First-principles data

SevenNet-0 (machine-learned potential) run on NiV in Amm2, orthorhombic finished: energy relative to the CsCl-type phase = -118.6 meV per atom
mBEEF run on MgNiPt2 in P4/mmm, tetragonal, AFM, alternating (100) planes finished: net magnetization = 0.00 μB/atom
DFT (LDA) run on SbSc5 in Cmmm, orthorhombic, P = 2 GPa finished: electronic DOS in a window of about ±0.2 eV centered on the Fermi energy = 1.639 states/eV per atom
DFT (r2SCAN) run on alpha-nickel molybdate, +1.6% biaxial strain parallel to (100) (remark: doubtful) finished: average electron effective mass = 1.94 mₑ
DFT (r2SCAN) run on BeGa2Te4 in I-4, +2% biaxial strain in the (001) plane finished: calculated energy band gap = 1.26 eV
BEEF-vdW run on Co2Ga2Hf2IrRh in P-4m2, tetragonal finished: optical reflectivity at a wavelength of 589 nm = 49.02 %, refractive index at a wavelength of 589 nm = 3.865, extinction coefficient at 589 nm = 2.580, refractive index at a wavelength of 193 nm = 1.648, extinction coefficient at 193 nm = 2.267
MACE-MPA-0 (machine-learned potential) run on FeO4Rh in Imm2, orthorhombic finished: minimum optical phonon frequency ω_min at the Γ point (imaginary modes negative) = 108.7 cm⁻¹
DFT (r2SCAN) run on Al2IrNi3Ti6 in P3m1, trigonal finished: net magnetization = 0.10 μB/atom